{"compound": "AuI4K5", "space_group": "I4/mmm, tetragonal", "method": "SevenNet-l3i5+D3(BJ) (machine-learned potential)", "volume per atom [Å³ per atom]": 41.9}